The (0 0 1) surface of tetragonal Sr11P6O2 in No. 115 was studied in r²SCAN, where its valence band maximum below the vacuum level equals 3.0 eV.

The (501) surface of Be5Ge2Si3N10 in C222 was studied in r²SCAN, where its valence band maximum below the vacuum level equals 6.3 eV.

The (2 0 1) surface of tetragonal MgAs2O4 in No. 135 was studied in r²SCAN, where its valence band maximum below the vacuum level equals 6.0 eV.

The (1 0 2) surface of tetragonal CuBe2AlTe4 in No. 121 was studied in r2SCAN+rVV10, where its valence band maximum below the vacuum level equals 5.2 eV.